Calculated properties

With HSE06 at r²SCAN's lattice, we obtain for P_C–Cl_C in 4H-SiC in P6₃mc, No. 186 (4H host, defect with charge 0 and Cs point-group symmetry) an average P–Si bond length over 4 bonds to the defect P of 2.122 angstrom.